Calculated properties

formula; symmetry; case; functional; γ_surf [J m-2]
TeO2; Ima2; (110) surface, ending in O over Te; r2SCAN meta-GGA; 0.42
ε-Co3N; -; (11-21) face, outermost layer half a plane of N, subsurface 3 Co; r2SCAN meta-GGA; 1.70
CuLa2S4; P21/c; (11-1) face, outermost layer S, subsurface Cu (out of CuS), S (out of CuS), S, La, S, La and S; r2SCAN meta-GGA; 0.60
α-O8S2Zr; -; (100) face, outermost layer O (out of 3 O), subsurface O, O, half a plane of S, 2 O (out of 3 O) and S; r2SCAN meta-GGA; 0.64
FeSbTi; F-43m; (100) face, outermost layer half a plane of Fe, subsurface TiSb; r2SCAN meta-GGA; 1.60
O14P4Rh2Sr; P-1; (-112) face, outermost layer O, subsurface half a plane of O and O; r2SCAN meta-GGA; 1.06
T2-Al2C2Mg; P-3m1; (0001) face, outermost layer Al, subsurface C; r2SCAN meta-GGA; 1.36
AlFeRu2; Fm-3m; (110) face, outermost layer AlFeRu2, subsurface AlFeRu2; r2SCAN meta-GGA; 2.62
Ca3Pd7Si4; C2/m; (010) face, outermost layer Ca3Pd7Si4, subsurface Ca3Pd7Si4; r2SCAN meta-GGA; 1.26
Th3Tl5; Cmcm; (110) face, outermost layer half a plane of Tl, subsurface Th; r2SCAN meta-GGA; 0.95
Al2Mn3Si3; P-1; (10-1) face, outermost layer MnAl, subsurface Si; r2SCAN meta-GGA; 1.53
AuPdSe4; P2/m; (10-1) face, outermost layer half a plane of Pd, subsurface Se; r2SCAN meta-GGA; 0.35
Ge2Pd13; P-1; (1-21) face, outermost layer Ge2Pd13, subsurface Ge2Pd13; r2SCAN meta-GGA; 1.42
MnO2Rb; P-1; (100) face, outermost layer Rb, subsurface Rb and Rb; r2SCAN+U; 0.51
scheelite-type SrMoO4; I41/a; (001) surface, ending in 2 O over SrMo; r2SCAN meta-GGA; 0.52
Mg3HgS4; Pmn21; (010) surface, ending in MgHgS2 over Mg2S2; r2SCAN meta-GGA; 0.45
La6N3SeS2; C2/m; (001) surface, ending in half a plane of N over La and S; r2SCAN meta-GGA; 1.13
AlPd2Y; P63/mmc; (10-11) face, outermost layer half a plane of Al, subsurface Y; r2SCAN meta-GGA; 1.55
BiHO12P4; P-1; (001) face, outermost layer O, subsurface O and PO; r2SCAN meta-GGA; 0.44
Cr3In2O8; C2/m; (100) face, outermost layer In, subsurface 2 O; r2SCAN meta-GGA; 1.40
BaLa2S5Zn; I4/mcm; (112) face, outermost layer half a plane of Zn2S2, subsurface S; r2SCAN meta-GGA; 0.62
HfRh4Y3; P4/mmm; (100) face, outermost layer half a plane of Rh, subsurface Y3Hf; r2SCAN meta-GGA; 1.75
As4Ge2Sr3; P21/c; (010) face, outermost layer Sr2As, subsurface As; r2SCAN+rVV10; 0.91
Sr2CeO4; Pbam; (010) surface, ending in O over Sr; r2SCAN meta-GGA; 0.97
Ru2TiGe; Fm-3m; (110) surface, ending in Ru2TiGe over Ru2TiGe; r2SCAN meta-GGA; 2.42
calcite-type NNaO3; -; (10-14) face, outermost layer O, subsurface NaNO; r2SCAN meta-GGA; 0.20
InNbO4; C2/m; (001) face, outermost layer O, subsurface O and InO; r2SCAN meta-GGA; 0.66
AlH2Na3O9P2; C2/m; (100) face, outermost layer half a plane of Na, subsurface 2 O; r2SCAN meta-GGA; 0.62
Ba3GaSb3; Pnma; (010) surface, ending in 2 Ba over 2 Sb; r2SCAN+rVV10; 0.43
BN4Zr5; I4/m; (110) face, outermost layer ZrN, subsurface ZrN and ZrB; r2SCAN meta-GGA; 2.02
MgZn3; R-3m; (10-11) surface, ending in half a plane of Mg over Zn; r2SCAN meta-GGA; 0.91
hexagonal Si3V5; -; (10-10) face, outermost layer Si, subsurface V; r2SCAN meta-GGA; 2.52